Simulation summary

| crystal | theory | remark | result |
|---|---|---|---|
| amorphous zirconium bismuth titanium oxide (Bi/(Zr+Bi+Ti) = 0.28, Ti/(Zr+Bi+Ti) = 0.22) | r2SCAN+rVV10 | a learned potential made the glass | density 6.16 g/cm³ |
| a-Se-As (29 at.% As, balance Se) | r2SCAN+rVV10 | a learned potential made the glass | density 4.345 g/cm³; Young's modulus 14.133 GPa; mean coordination 2.287; mean bond length 2.410 Å; formation energy 0.002 eV/atom |